Relaxed structures from a DFT study of these cases:
- a Si vacancy with added H near the interface of SiO2 on 4H-SiC(11-20)
- a Si vacancy near the interface of SiO2 on 4H-SiC(11-20)

They can include metastable forms and reference structures, such as a clean host or a free molecule. Learned potentials proposed many of the starting structures, and made any amorphous part.

A periodic cell (C80H5O57Si105, charge +1), relaxed in r2SCAN:
247
Lattice="10.6618 0 0 0 10.0772 0 0.455 0.5969 26.1351" pbc="T T T"
C 8.101 2.118 0.523
Si 2.801 0.161 0.618
C 2.819 2.082 0.587
C 6.416 9.523 0.611
Si 8.117 0.216 0.71
Si 4.569 5.191 0.716
C 4.549 7.081 0.656
C 10.048 7.224 0.742
Si 6.341 7.627 0.657
Si 1.015 2.636 0.765
Si 6.328 2.727 0.765
C 0.93 4.533 0.78
C 6.334 4.599 0.816
Si 9.919 5.355 0.786
C 1.084 9.516 0.757
Si 1.174 7.672 0.885
Si 9.018 2.732 2.134
Si 0.122 0.173 2.221
Si 5.445 0.152 2.158
Si 3.695 2.671 2.182
C 3.682 4.555 2.241
C 7.267 7.11 2.223
Si 3.716 7.715 2.246
Si 9.043 7.773 2.233
C 3.672 9.618 2.196
C 9.01 9.66 2.23
C 5.459 2.04 2.258
C 0.116 2.057 2.261
C 9.025 4.623 2.275
Si 1.909 5.164 2.287
Si 7.246 5.226 2.307
C 1.979 7.035 2.373
Si 2.798 0.168 3.744
C 2.792 2.06 3.742
C 8.131 2.09 3.724
C 6.354 9.617 3.726
Si 8.124 0.196 3.756
Si 1.01 2.68 3.79
Si 6.349 2.683 3.78
C 1.014 4.562 3.821
C 6.347 4.573 3.817
Si 4.575 5.2 3.78
Si 9.908 5.214 3.811
C 4.608 7.1 3.778
C 9.912 7.115 3.794
Si 1.033 7.72 3.823
Si 6.376 7.733 3.762
C 1.024 9.609 3.766
Si 0.13 0.167 5.305
Si 5.46 0.167 5.281
C 0.126 2.058 5.327
C 5.461 2.059 5.318
Si 3.682 2.682 5.289
Si 9.015 2.693 5.291
C 3.685 4.573 5.323
C 9.018 4.581 5.348
Si 1.91 5.201 5.338
Si 7.241 5.207 5.338
C 7.249 7.104 5.316
Si 3.696 7.723 5.307
Si 9.019 7.733 5.323
C 3.685 9.611 5.295
C 9.011 9.623 5.305
C 1.917 7.097 5.355
Si 2.795 0.165 6.833
Si 8.123 0.171 6.837
C 2.792 2.06 6.837
C 8.124 2.066 6.842
Si 6.354 7.726 6.842
C 6.347 9.614 6.836
Si 1.015 2.683 6.858
Si 6.346 2.684 6.853
C 1.021 4.572 6.879
C 6.353 4.574 6.876
Si 4.578 5.202 6.855
Si 9.909 5.206 6.881
C 4.58 7.098 6.85
C 9.91 7.103 6.88
Si 1.025 7.725 6.872
C 1.016 9.613 6.854
C 5.455 2.06 8.398
C 10.782 2.061 8.406
Si 3.677 2.681 8.374
Si 9.009 2.689 8.384
C 3.693 4.57 8.402
C 9.018 4.579 8.435
Si 1.915 5.2 8.404
Si 7.242 5.202 8.404
C 1.913 7.097 8.413
C 7.242 7.098 8.391
Si 3.689 7.721 8.376
Si 9.012 7.727 8.405
C 3.679 9.608 8.383
C 9.008 9.612 8.389
Si 5.454 10.243 8.373
Si 10.786 10.246 8.384
C 2.78 2.052 9.907
C 8.111 2.066 9.922
Si 1.008 2.679 9.944
Si 6.335 2.683 9.938
C 1.026 4.568 9.938
Si 4.575 5.195 9.942
C 4.578 7.09 9.917
Si 1.022 7.73 9.932
Si 6.358 7.724 9.911
C 1.006 9.613 9.934
C 6.338 9.611 9.924
Si 2.784 10.239 9.914
Si 8.109 10.254 9.904
C 6.372 4.573 9.958
Si 9.922 5.189 9.979
C 9.919 7.094 9.987
Si 3.65 2.675 11.437
Si 3.695 7.71 11.439
C 5.427 2.061 11.482
C 10.768 2.057 11.505
Si 9.002 2.663 11.457
C 3.656 4.559 11.479
Si 1.865 5.184 11.489
Si 7.299 5.182 11.488
C 1.883 7.091 11.48
C 7.285 7.09 11.458
Si 9.006 7.8 11.456
C 3.663 9.596 11.465
C 8.996 9.646 11.457
Si 5.43 10.249 11.453
Si 10.779 10.261 11.461
C 9.117 4.539 11.577
C 2.722 2.038 12.926
C 9.934 4.954 12.923
H 9.949 6.037 12.88
C 4.637 7.027 12.902
Si 6.364 7.735 12.943
C 8.063 2.034 12.971
Si 6.316 2.678 13.032
C 0.906 4.585 13.018
C 6.368 4.558 12.998
Si 4.588 5.149 12.998
Si 1.168 7.823 13.022
C 0.987 9.643 13.018
C 6.292 9.622 12.988
Si 2.774 10.243 13.002
Si 8.059 10.245 12.978
Si 0.991 2.698 13.06
C 9.148 4.581 14.264
Si 8.976 2.715 14.389
Si 7.338 5.276 14.415
C 7.292 7.145 14.449
Si 3.866 7.671 14.408
Si 9.011 7.771 14.411
C 8.985 9.592 14.447
Si 3.559 2.593 14.453
C 2.054 7.198 14.53
C 3.715 9.509 14.497
Si 10.698 10.231 14.538
C 5.348 2.034 14.568
C 10.708 2.023 14.594
C 3.711 4.498 14.571
Si 1.955 5.3 14.557
Si 5.447 10.214 14.59
H 8.488 9.906 15.374
H 2.853 2.084 15.644
O 9.828 6.928 15.574
Si 10.052 5.299 15.747
O 4.797 7.236 15.715
O 0.99 5.032 15.829
O 6.496 4.974 15.786
O 3.059 9.443 15.826
O 6.223 9.443 15.822
O 8.39 2.401 15.899
O 5.448 2.695 15.878
O 0.554 9.459 15.874
O 10.938 2.458 15.995
Si 5.018 4.301 15.975
Si 6.334 7.799 15.966
Si 1.768 8.391 15.986
Si 9.599 2.879 16.904
O 9.497 4.517 17.059
O 1.636 7.562 17.346
O 4.428 4.66 17.416
O 6.999 7.452 17.399
O 9.577 2.2 18.324
Si 7.187 8.091 18.906
Si 4.577 4.298 18.985
Si 1.729 7.776 18.952
O 8.618 8.862 18.95
O 5.863 9.002 19.098
O 3.299 8.068 19.182
O 3.95 2.858 19.261
O 0.63 8.903 19.328
O 6.141 4.285 19.364
O 3.793 10.463 19.581
O 1.418 6.459 19.843
Si 4.422 9.024 19.83
Si 9.306 2.147 19.917
O 3.794 5.372 19.877
Si 9.841 9.215 19.981
O 7.226 7.055 20.133
Si 3.311 1.748 20.223
O 1.711 1.946 20.24
O 7.759 2.427 20.237
O 9.72 0.681 20.386
O 10.194 3.221 20.723
Si 6.871 3.688 20.686
Si 2.502 5.695 20.792
Si 1.016 2.959 21.296
O 7.749 4.856 21.349
O 1.815 4.362 21.367
O 9.729 8.438 21.381
O 4.601 8.646 21.388
Si 7.195 6.347 21.593
O 3.72 1.781 21.782
O 5.778 3.274 21.774
O 3.036 6.606 22.023
O 5.677 6.373 22.162
Si 4.423 7.375 22.379
Si 4.987 2.205 22.671
O 8.137 7.004 22.727
O 1.019 2.299 22.784
Si 8.999 8.365 22.815
O 5.9 0.925 22.977
O 7.992 9.582 23.13
Si 7.188 0.664 23.919
O 8.074 2.028 23.929
O 4.416 7.907 23.901
O 4.516 2.878 24.048
O 10.04 3.772 24.044
O 10.143 8.286 23.963
Si 0.857 3.131 24.16
O 2.218 4.026 24.343
O 7.59 4.564 24.435
Si 8.643 3.305 24.743
Si 3.631 3.667 25.124
Si 3.963 8.354 25.374
Si 10.305 8.981 25.405
O 6.473 10.47 25.378
O 4.318 5.093 25.532
Si 7.767 5.795 25.505
O 7.45 7.419 25.465
O 0.972 9.953 25.53
O 3.872 9.992 25.482
O 9.152 10.115 25.528
O 0.757 2.45 25.634
H 6.011 2.882 25.739
O 9.376 5.647 25.686
O 2.476 7.742 25.705
H 1.91 5.528 26.045

A periodic cell (C80H5O57Si105, charge +1), relaxed in r2SCAN:
247
Lattice="10.6618 0 0 0 10.0772 0 0.455 0.5969 26.1351" pbc="T T T"
C 8.111 2.118 0.515
Si 2.811 0.161 0.611
C 2.833 2.082 0.58
C 6.425 9.524 0.605
Si 8.127 0.216 0.7
Si 4.579 5.193 0.709
C 4.56 7.082 0.652
C 10.057 7.225 0.73
Si 6.351 7.629 0.651
C 1.092 9.518 0.744
Si 1.029 2.639 0.763
Si 6.338 2.729 0.761
C 0.942 4.535 0.768
C 6.345 4.6 0.809
Si 9.929 5.356 0.773
Si 1.181 7.674 0.876
Si 9.03 2.735 2.126
Si 0.134 0.177 2.211
Si 5.456 0.155 2.151
Si 3.708 2.674 2.176
C 3.695 4.557 2.233
C 7.278 7.113 2.213
Si 3.728 7.718 2.24
Si 9.054 7.776 2.22
C 3.683 9.622 2.187
C 9.022 9.664 2.219
C 5.472 2.043 2.254
C 0.129 2.061 2.257
C 9.037 4.625 2.261
Si 1.921 5.168 2.275
Si 7.258 5.229 2.299
C 1.991 7.038 2.361
Si 2.811 0.173 3.737
Si 8.137 0.201 3.746
C 2.805 2.065 3.736
C 8.144 2.094 3.716
C 6.366 9.621 3.718
Si 1.023 2.686 3.784
Si 6.362 2.688 3.776
C 1.028 4.567 3.808
C 6.361 4.578 3.811
Si 4.59 5.205 3.773
Si 9.921 5.218 3.796
C 4.621 7.104 3.768
C 9.925 7.12 3.774
Si 1.046 7.725 3.809
Si 6.389 7.737 3.754
C 1.037 9.614 3.754
Si 0.144 0.173 5.294
Si 5.475 0.173 5.275
C 0.14 2.064 5.319
C 5.477 2.066 5.315
Si 3.698 2.689 5.283
Si 9.029 2.699 5.283
C 3.703 4.579 5.315
C 9.032 4.585 5.33
Si 1.927 5.208 5.322
Si 7.256 5.214 5.332
C 1.934 7.104 5.337
C 7.264 7.11 5.306
Si 3.711 7.729 5.297
Si 9.034 7.74 5.302
C 3.7 9.618 5.286
C 9.024 9.631 5.292
Si 2.811 0.172 6.825
Si 8.137 0.18 6.826
C 2.81 2.068 6.832
C 8.138 2.073 6.838
Si 1.032 2.692 6.848
Si 4.598 5.211 6.849
C 4.598 7.105 6.838
C 9.925 7.112 6.844
Si 6.371 7.733 6.835
C 1.032 9.621 6.841
C 6.362 9.622 6.829
Si 6.363 2.694 6.851
C 1.04 4.579 6.858
C 6.372 4.582 6.877
Si 9.926 5.215 6.854
Si 1.041 7.732 6.852
C 5.477 2.071 8.402
C 10.798 2.068 8.396
Si 3.698 2.691 8.369
Si 9.026 2.697 8.378
C 3.721 4.579 8.398
C 9.038 4.582 8.402
Si 1.941 5.21 8.377
Si 7.265 5.214 8.408
C 1.935 7.107 8.387
C 7.261 7.109 8.383
Si 3.71 7.728 8.367
Si 9.034 7.737 8.368
C 3.696 9.617 8.374
C 9.022 9.628 8.373
Si 5.472 10.252 8.37
Si 10.799 10.254 8.372
C 2.797 2.06 9.901
C 8.139 2.087 9.945
Si 1.027 2.691 9.926
Si 6.357 2.696 9.947
C 1.055 4.576 9.906
Si 4.614 5.207 9.941
Si 9.952 5.219 9.912
C 4.604 7.101 9.904
C 9.938 7.107 9.896
Si 1.044 7.736 9.908
Si 6.376 7.73 9.912
C 1.019 9.625 9.92
C 6.354 9.625 9.922
Si 2.798 10.245 9.904
Si 8.133 10.251 9.907
C 6.407 4.582 9.985
Si 3.66 2.681 11.434
Si 1.938 5.22 11.423
C 1.941 7.107 11.437
Si 3.708 7.713 11.422
Si 9.061 7.687 11.432
C 9.015 9.588 11.44
Si 5.435 10.254 11.449
C 5.44 2.072 11.494
C 10.77 2.063 11.501
Si 9.043 2.737 11.462
C 3.71 4.56 11.48
C 9.165 4.656 11.549
Si 7.317 5.221 11.533
C 7.278 7.107 11.458
C 3.674 9.607 11.455
Si 10.781 10.243 11.453
C 10.082 5.27 12.763
C 2.689 2.044 12.91
C 0.937 4.687 12.911
C 9.977 6.919 12.942
C 4.628 7.026 12.914
Si 8.055 10.16 12.93
C 8.052 2.022 12.96
Si 0.976 2.764 13.016
Si 4.586 5.155 13.043
Si 1.067 7.691 12.988
Si 6.357 7.719 12.96
C 0.983 9.582 12.993
C 6.279 9.619 12.993
Si 2.745 10.226 12.978
Si 6.296 2.693 13.056
C 6.431 4.566 13.115
H 9.581 4.873 13.647
Si 3.518 2.585 14.439
Si 9.003 7.63 14.446
Si 3.825 7.666 14.411
C 8.994 9.511 14.399
Si 8.93 2.285 14.454
Si 1.824 5.321 14.526
C 2.033 7.182 14.546
C 7.23 7.165 14.515
C 3.682 9.512 14.48
Si 10.714 10.151 14.492
C 5.317 2.046 14.569
C 10.721 2.032 14.614
C 3.61 4.488 14.592
Si 5.412 10.221 14.587
Si 7.269 5.309 14.687
H 8.479 9.759 15.339
H 2.841 2.045 15.633
O 0.592 4.976 15.554
O 4.732 7.29 15.75
O 3.009 9.467 15.801
O 6.187 9.487 15.839
O 5.431 2.728 15.865
Si 9.69 5.338 15.869
O 9.62 6.967 15.855
O 0.52 9.44 15.873
O 8.401 2.331 15.967
O 0.306 2.363 16.024
Si 4.854 4.292 16.027
O 6.277 5.077 15.96
Si 6.27 7.839 15.998
Si 1.749 8.377 15.979
Si 9.666 2.795 16.966
O 9.463 4.401 17.183
O 6.923 7.5 17.44
O 1.615 7.562 17.352
O 4.2 4.568 17.459
O 9.66 2.065 18.356
Si 7.132 8.139 18.937
Si 4.49 4.239 19.015
Si 1.706 7.767 18.96
O 8.582 8.879 18.975
O 5.817 9.071 19.135
O 3.294 7.99 19.193
O 4.006 2.746 19.3
O 6.07 4.319 19.327
O 0.608 8.905 19.339
O 3.611 10.382 19.639
Si 9.279 2.101 19.938
O 3.688 5.258 19.945
O 1.366 6.458 19.855
Si 4.367 9 19.853
Si 9.816 9.194 20.006
O 7.725 2.447 20.121
O 7.159 7.095 20.158
Si 3.264 1.713 20.268
O 1.683 2.02 20.253
O 9.666 0.649 20.469
Si 6.833 3.693 20.621
O 10.127 3.195 20.756
Si 2.417 5.69 20.838
Si 0.953 2.974 21.336
O 7.71 4.858 21.295
O 9.713 8.377 21.382
O 4.581 8.619 21.404
O 1.674 4.41 21.458
Si 7.152 6.339 21.593
O 5.766 3.237 21.72
O 3.696 1.75 21.82
O 2.99 6.611 22.043
O 5.633 6.33 22.165
Si 4.395 7.351 22.392
Si 4.99 2.195 22.663
O 8.096 6.985 22.734
O 0.994 2.268 22.8
Si 8.98 8.335 22.819
O 5.91 0.922 22.968
O 7.992 9.57 23.122
Si 7.198 0.66 23.912
O 8.085 2.024 23.917
O 4.422 7.891 23.907
O 4.548 2.898 24.035
O 10.049 3.773 24.047
O 10.132 8.266 23.96
Si 0.86 3.12 24.17
O 2.231 4.003 24.334
O 7.597 4.561 24.427
Si 8.649 3.302 24.738
Si 3.648 3.664 25.117
Si 3.971 8.352 25.375
Si 10.31 8.977 25.395
O 6.482 10.472 25.372
O 4.324 5.095 25.525
Si 7.775 5.795 25.496
O 7.457 7.419 25.457
O 0.978 9.952 25.516
O 3.882 9.992 25.474
O 9.159 10.114 25.515
O 0.761 2.446 25.642
H 6.02 2.882 25.736
O 9.384 5.651 25.674
O 2.483 7.742 25.697
H 1.922 5.527 26.031

A periodic cell (C80H5O57Si105, charge -1, net moment 2 μB), relaxed in r2SCAN:
247
Lattice="10.6618 0 0 0 10.0772 0 0.455 0.5969 26.1351" pbc="T T T"
C 8.103 2.116 0.513
Si 2.805 0.157 0.614
C 2.824 2.08 0.576
C 6.418 9.521 0.609
Si 8.119 0.213 0.707
Si 4.571 5.19 0.714
C 4.551 7.08 0.652
C 10.049 7.223 0.731
Si 6.343 7.625 0.656
C 1.085 9.515 0.748
Si 1.019 2.635 0.761
Si 6.329 2.726 0.762
C 0.932 4.532 0.769
C 6.336 4.598 0.806
Si 9.919 5.354 0.778
Si 1.174 7.671 0.881
Si 9.02 2.731 2.132
Si 0.126 0.173 2.219
Si 5.448 0.151 2.158
C 5.461 2.04 2.248
Si 3.696 2.67 2.18
C 3.683 4.554 2.23
C 7.27 7.109 2.212
Si 3.719 7.714 2.246
Si 9.046 7.772 2.228
C 3.674 9.618 2.187
C 9.014 9.66 2.22
C 0.119 2.057 2.252
C 9.026 4.622 2.258
Si 1.91 5.164 2.283
Si 7.248 5.225 2.302
C 1.982 7.034 2.362
Si 2.8 0.168 3.744
C 2.793 2.061 3.731
C 8.132 2.089 3.71
C 6.356 9.617 3.716
Si 8.127 0.196 3.755
Si 1.011 2.682 3.791
Si 6.35 2.683 3.778
C 1.016 4.563 3.809
C 6.348 4.574 3.803
Si 4.576 5.2 3.778
Si 9.908 5.214 3.802
C 4.611 7.101 3.767
C 9.914 7.116 3.774
Si 1.035 7.72 3.82
Si 6.379 7.733 3.761
C 1.027 9.61 3.755
Si 0.132 0.169 5.307
Si 5.464 0.168 5.284
C 0.127 2.06 5.317
C 5.462 2.061 5.306
Si 3.683 2.684 5.291
Si 9.015 2.695 5.29
C 3.686 4.574 5.308
C 9.017 4.582 5.32
Si 1.911 5.203 5.338
Si 7.241 5.208 5.334
C 1.921 7.1 5.34
C 7.252 7.105 5.302
Si 3.699 7.725 5.307
Si 9.024 7.734 5.314
C 3.688 9.614 5.284
C 9.012 9.626 5.291
Si 2.797 0.169 6.836
Si 8.128 0.173 6.84
C 2.793 2.063 6.826
C 8.126 2.067 6.828
C 4.584 7.101 6.835
C 9.913 7.106 6.844
Si 6.359 7.727 6.844
C 1.019 9.617 6.843
C 6.351 9.616 6.824
Si 1.014 2.688 6.864
Si 6.348 2.687 6.855
C 1.02 4.576 6.864
C 6.352 4.577 6.858
Si 4.576 5.205 6.854
Si 9.907 5.209 6.862
Si 1.027 7.728 6.869
C 5.456 2.064 8.386
C 10.787 2.068 8.401
Si 3.678 2.687 8.377
Si 9.01 2.694 8.391
C 3.68 4.576 8.38
C 9.023 4.582 8.384
Si 1.906 5.208 8.409
Si 7.246 5.206 8.402
C 1.916 7.105 8.394
C 7.25 7.103 8.374
Si 3.692 7.726 8.377
Si 9.026 7.725 8.39
C 3.683 9.614 8.37
C 9.014 9.614 8.371
Si 5.46 10.246 8.378
Si 10.789 10.251 8.393
C 2.785 2.061 9.901
C 8.115 2.051 9.91
Si 6.347 2.692 9.938
C 1.025 4.58 9.945
C 6.344 4.579 9.922
Si 4.581 5.204 9.921
C 4.589 7.098 9.893
C 9.921 7.104 9.918
Si 1.026 7.731 9.936
Si 6.366 7.724 9.918
C 1.012 9.624 9.928
C 6.343 9.613 9.912
Si 2.789 10.245 9.919
Si 8.121 10.247 9.915
Si 1.008 2.694 9.96
Si 9.908 5.206 9.963
Si 3.669 2.686 11.438
C 8.943 4.518 11.356
C 7.277 7.104 11.44
Si 3.704 7.713 11.429
C 3.679 9.603 11.45
C 9.004 9.627 11.445
C 5.444 2.067 11.475
C 10.773 2.084 11.512
Si 8.997 2.701 11.473
C 3.7 4.567 11.451
Si 1.921 5.22 11.48
Si 7.259 5.2 11.479
C 1.93 7.111 11.456
Si 9.049 7.74 11.46
Si 5.443 10.254 11.456
Si 10.781 10.265 11.479
C 2.744 2.033 12.916
C 4.648 7.039 12.899
C 8.079 2.036 12.987
Si 6.336 2.692 13.037
C 6.364 4.571 13.016
Si 4.598 5.159 13.006
H 9.944 6.111 12.977
C 9.963 7.204 13.004
Si 6.387 7.738 12.953
Si 1.079 7.754 13.014
C 1.009 9.63 13.01
C 6.303 9.629 12.986
Si 2.771 10.239 12.991
Si 8.083 10.23 12.986
Si 1.009 2.735 13.07
C 1.292 4.565 13.078
Si 3.573 2.605 14.44
Si 8.974 2.748 14.424
Si 3.861 7.686 14.399
C 8.979 4.563 14.525
Si 7.311 5.291 14.482
C 2.083 7.216 14.537
C 7.265 7.163 14.494
Si 9.023 7.712 14.529
C 3.728 9.528 14.482
C 8.984 9.569 14.472
Si 10.694 10.226 14.51
C 5.361 2.043 14.57
C 10.723 2.036 14.579
C 3.747 4.506 14.604
Si 2.014 5.334 14.62
Si 5.455 10.226 14.582
H 8.496 9.97 15.367
H 2.876 2.095 15.637
O 4.755 7.271 15.741
O 0.972 5.064 15.831
Si 10.015 5.301 15.843
O 9.713 6.923 15.837
O 3.059 9.492 15.808
O 6.202 9.463 15.84
O 5.502 2.704 15.881
O 6.427 5.053 15.861
O 0.559 9.473 15.868
O 8.47 2.284 15.959
O 0.351 2.43 15.985
Si 5.01 4.294 15.985
Si 6.301 7.811 15.959
Si 1.784 8.416 15.951
Si 9.687 2.812 16.917
O 9.618 4.429 17.193
O 1.671 7.62 17.348
O 4.362 4.61 17.429
O 6.936 7.487 17.431
O 9.694 2.08 18.335
Si 1.738 7.789 18.942
Si 7.168 8.125 18.906
Si 4.561 4.27 18.979
O 8.613 8.874 18.972
O 3.319 8.013 19.231
O 5.864 9.066 19.153
O 4.038 2.79 19.282
O 6.125 4.333 19.367
O 0.644 8.918 19.361
O 3.689 10.414 19.63
O 1.4 6.47 19.834
Si 9.323 2.118 19.894
O 3.741 5.289 19.905
Si 4.412 9.016 19.855
Si 9.842 9.213 19.993
O 7.199 7.089 20.146
Si 3.308 1.743 20.237
O 1.721 2.015 20.238
O 7.77 2.449 20.151
O 9.697 0.667 20.459
Si 6.885 3.696 20.644
O 10.167 3.208 20.737
Si 2.464 5.701 20.793
Si 0.991 2.985 21.305
O 7.753 4.864 21.33
O 1.736 4.411 21.422
O 9.73 8.405 21.383
O 4.61 8.647 21.418
Si 7.182 6.348 21.581
O 3.723 1.787 21.798
O 5.821 3.246 21.755
O 3.024 6.613 22.018
O 5.664 6.349 22.162
Si 4.419 7.363 22.381
Si 5.006 2.209 22.662
O 8.115 7 22.732
O 1.016 2.293 22.782
Si 8.992 8.352 22.81
O 5.903 0.921 22.981
O 7.995 9.578 23.125
Si 7.195 0.661 23.917
O 8.08 2.025 23.921
O 4.418 7.885 23.907
O 4.54 2.901 24.034
O 10.044 3.771 24.042
O 10.136 8.278 23.961
Si 0.862 3.128 24.157
O 2.228 4.017 24.334
O 7.595 4.561 24.427
Si 8.646 3.302 24.741
Si 3.641 3.665 25.119
Si 3.966 8.348 25.375
Si 10.304 8.978 25.401
O 6.477 10.471 25.374
O 4.319 5.096 25.524
Si 7.768 5.794 25.498
O 7.449 7.418 25.457
O 0.97 9.954 25.518
O 3.873 9.988 25.473
O 9.15 10.114 25.518
O 0.762 2.449 25.628
H 6.017 2.884 25.731
O 9.379 5.652 25.672
O 2.475 7.743 25.695
H 1.914 5.527 26.035

A periodic cell (C80H5O57Si105, net moment 1 μB), relaxed in r2SCAN:
247
Lattice="10.6618 0 0 0 10.0772 0 0.455 0.5969 26.1351" pbc="T T T"
C 8.095 2.118 0.527
Si 2.795 0.16 0.625
C 2.812 2.082 0.59
C 6.409 9.523 0.617
Si 8.11 0.215 0.718
Si 4.562 5.191 0.722
C 4.543 7.081 0.659
C 10.042 7.225 0.747
Si 6.335 7.627 0.663
Si 1.008 2.635 0.77
Si 6.321 2.728 0.771
C 0.923 4.532 0.784
C 6.328 4.599 0.82
Si 9.912 5.355 0.794
C 1.079 9.516 0.762
Si 1.168 7.671 0.891
Si 9.011 2.731 2.143
Si 0.116 0.172 2.229
Si 5.438 0.151 2.165
Si 3.687 2.67 2.189
C 3.675 4.554 2.243
C 7.26 7.109 2.225
Si 9.037 7.772 2.243
C 3.665 9.618 2.199
C 9.004 9.659 2.234
C 5.452 2.04 2.259
C 0.109 2.056 2.264
C 9.018 4.623 2.279
Si 1.901 5.163 2.294
Si 7.239 5.225 2.314
Si 3.709 7.714 2.253
C 1.972 7.034 2.377
C 2.784 2.059 3.743
C 8.124 2.088 3.726
C 6.347 9.616 3.728
Si 2.791 0.166 3.752
Si 8.118 0.194 3.765
Si 1.002 2.679 3.798
Si 6.341 2.682 3.786
C 1.007 4.561 3.824
C 6.34 4.572 3.819
Si 4.567 5.199 3.788
Si 9.9 5.213 3.82
C 4.601 7.099 3.78
C 9.904 7.114 3.799
Si 1.025 7.718 3.832
Si 6.369 7.732 3.769
C 1.017 9.608 3.769
Si 0.122 0.165 5.315
Si 5.453 0.165 5.288
C 0.118 2.056 5.329
C 5.453 2.058 5.318
Si 3.674 2.681 5.297
Si 9.007 2.692 5.3
C 3.677 4.571 5.324
Si 1.902 5.2 5.347
Si 7.233 5.206 5.345
C 7.241 7.102 5.316
Si 3.687 7.721 5.316
Si 9.012 7.731 5.338
C 3.677 9.61 5.296
C 9.003 9.622 5.307
C 9.01 4.58 5.351
C 1.908 7.096 5.36
Si 2.786 0.163 6.841
Si 8.117 0.167 6.847
C 2.784 2.057 6.837
C 8.117 2.064 6.843
Si 6.347 7.724 6.849
C 6.34 9.612 6.835
Si 1.006 2.681 6.868
Si 6.338 2.682 6.859
C 1.013 4.569 6.88
C 6.345 4.572 6.875
Si 4.57 5.201 6.863
Si 9.901 5.207 6.891
C 4.57 7.096 6.851
C 9.899 7.102 6.891
Si 1.013 7.722 6.886
C 1.008 9.611 6.857
C 5.446 2.057 8.395
C 10.775 2.057 8.408
Si 3.669 2.678 8.381
Si 9.002 2.689 8.392
C 3.683 4.567 8.4
C 9.012 4.579 8.435
Si 1.905 5.2 8.413
Si 7.235 5.202 8.409
C 1.893 7.095 8.421
C 7.234 7.096 8.386
Si 3.671 7.717 8.385
Si 9.007 7.721 8.439
C 3.669 9.606 8.381
C 9.002 9.609 8.388
Si 5.445 10.24 8.378
Si 10.778 10.241 8.398
C 2.773 2.048 9.908
C 8.104 2.064 9.917
Si 6.33 2.68 9.94
C 1.02 4.564 9.94
Si 4.568 5.197 9.944
C 4.562 7.089 9.905
Si 6.337 7.718 9.907
C 1 9.608 9.938
C 6.331 9.61 9.916
Si 2.776 10.233 9.923
Si 8.106 10.248 9.911
Si 1.001 2.676 9.954
C 6.363 4.566 9.95
Si 9.917 5.197 9.989
C 9.899 7.096 10.025
Si 1.007 7.721 9.965
Si 3.649 2.673 11.441
C 7.229 7.086 11.421
Si 3.683 7.702 11.442
C 8.986 9.647 11.443
C 10.765 2.049 11.509
C 5.423 2.057 11.477
Si 8.998 2.66 11.456
C 3.655 4.555 11.476
Si 1.867 5.19 11.492
Si 7.286 5.189 11.48
C 1.9 7.088 11.487
C 3.664 9.592 11.461
Si 5.426 10.243 11.452
Si 10.774 10.243 11.477
C 9.111 4.537 11.57
Si 8.96 7.778 11.559
C 2.728 2.033 12.926
C 9.94 4.946 12.912
H 9.974 6.033 12.871
C 4.63 7.025 12.902
Si 6.352 7.722 12.93
C 8.055 2.031 12.962
Si 6.315 2.679 13.027
C 0.911 4.577 13.015
C 6.363 4.554 12.99
Si 4.587 5.151 12.996
C 1.01 9.634 13.018
C 6.29 9.617 12.98
Si 2.776 10.231 13.005
Si 8.06 10.243 12.965
Si 0.994 2.691 13.065
Si 1.147 7.774 13.074
C 9.147 4.563 14.238
Si 9.051 7.731 14.166
Si 3.565 2.589 14.449
Si 8.975 2.704 14.375
Si 7.342 5.282 14.398
C 7.303 7.142 14.423
Si 3.895 7.666 14.428
C 9.003 9.557 14.392
C 3.732 9.509 14.506
Si 10.701 10.207 14.522
C 5.354 2.031 14.566
C 10.704 2.008 14.594
C 3.72 4.491 14.57
Si 1.97 5.309 14.566
C 2.126 7.188 14.566
Si 5.46 10.211 14.587
H 8.51 9.786 15.342
O 9.849 6.92 15.412
H 2.859 2.083 15.642
Si 10.054 5.316 15.691
O 4.846 7.243 15.728
O 0.989 5.023 15.822
O 6.512 4.965 15.777
O 6.258 9.45 15.814
O 3.066 9.456 15.833
O 8.381 2.414 15.89
O 5.454 2.692 15.88
Si 6.389 7.802 15.934
O 0.559 9.446 15.868
O 10.928 2.455 15.996
Si 5.032 4.301 15.959
Si 1.783 8.386 15.974
Si 9.59 2.914 16.88
O 9.49 4.553 17.022
O 4.45 4.66 17.411
O 7.038 7.464 17.389
O 1.637 7.573 17.353
O 9.553 2.26 18.319
Si 1.738 7.782 18.948
Si 7.207 8.096 18.887
Si 4.592 4.302 18.973
O 8.631 8.879 18.961
O 5.878 9 19.102
O 3.309 8.069 19.195
O 3.957 2.867 19.265
O 0.649 8.911 19.349
O 6.152 4.279 19.371
O 3.808 10.469 19.577
O 1.43 6.462 19.844
Si 4.435 9.028 19.825
Si 9.313 2.174 19.907
O 3.814 5.377 19.873
Si 9.856 9.237 19.979
O 7.245 7.057 20.121
Si 3.32 1.752 20.216
O 1.719 1.949 20.241
O 7.77 2.428 20.273
O 9.748 0.71 20.364
O 10.207 3.243 20.721
Si 6.875 3.692 20.697
Si 2.519 5.701 20.782
Si 1.027 2.969 21.291
O 1.838 4.365 21.365
O 7.751 4.863 21.357
O 9.739 8.477 21.391
O 4.608 8.662 21.391
Si 7.207 6.36 21.581
O 3.726 1.782 21.779
O 5.78 3.285 21.79
O 3.05 6.61 22.019
O 5.691 6.393 22.16
Si 4.431 7.388 22.376
Si 4.985 2.211 22.674
O 8.152 7.013 22.716
O 1.021 2.311 22.782
Si 9.003 8.379 22.816
O 5.898 0.932 22.983
O 7.986 9.585 23.139
Si 7.184 0.669 23.926
O 8.072 2.031 23.935
O 4.412 7.912 23.902
O 10.035 3.774 24.047
O 10.141 8.292 23.969
O 4.504 2.877 24.051
Si 0.853 3.137 24.161
O 2.213 4.034 24.347
O 7.586 4.566 24.439
Si 8.639 3.308 24.751
Si 3.624 3.668 25.13
Si 3.958 8.354 25.378
Si 10.299 8.982 25.414
O 6.468 10.474 25.384
O 4.314 5.093 25.534
Si 7.761 5.795 25.512
O 7.443 7.419 25.467
O 0.965 9.956 25.535
O 3.865 9.993 25.485
O 9.145 10.116 25.533
O 0.754 2.453 25.632
H 6.006 2.887 25.741
O 9.37 5.648 25.691
O 2.47 7.744 25.706
H 1.903 5.529 26.049
